First-principles data

With r²SCAN, we obtain for ordered GaAs$_{0.75}$Sb$_{0.25}$ (Amm2) (lattice parameters set to In$_4$As$_3$Sb values) a ⟨d$_{NN}$⟩ of 2.652 angstrom and a mean bond length between the Ga site and its 4 nearest neighbours of 2.697 angstrom.

With MACE-MPA-0+D3(BJ) (machine-learned potential), we obtain for ZnCd2S3 (P-3m1) a V/N of 18.6 Å3/atom.

With MS-B86bl, we obtain for CsRbCaClI3 (Imm2) a formation energy per atom of -1.80 eV per atom.

With GGA-PBEsol, we obtain for RbScSe$_2$ (P$\bar{3}$m1) a lowest q = 0 optical phonon frequency ν$_{opt}$ (minus sign if imaginary) of 65.83 cm⁻¹, a mean high-frequency relative permittivity of 6.656 and a static refractive index n(0) averaged over directions of 2.580.

With DFT-LDA, we obtain for TlSe-type In$_{0.5}$Ga$_{0.5}$Se (remark: doubtful) a lowest q = 0 optical phonon frequency ν$_{opt}$ (minus sign if imaginary) of -43.36 cm⁻¹.

With HSE, we obtain for rock-salt caesium iodide a calculated band gap of 4.81 eV. Experimentally, CsI (Pm-3m) has a band gap of 6.1 eV (300 K, Tl-activated scintillator).

With GGA-PBEsol, we obtain for NbCo$_2$Cu (Fm$\bar{3}$m) (lattice parameters set to NbCo$_2$Al values) a lowest q = 0 optical phonon frequency ν$_{opt}$ (minus sign if imaginary) of 182.8 cm⁻¹.

Calculations on CaCd$_2$ZnSe$_4$ (R3m) (pressurized to 4 GPa) with GW (G0W0@r2SCAN) yield a calculated band gap of 2.05 eV.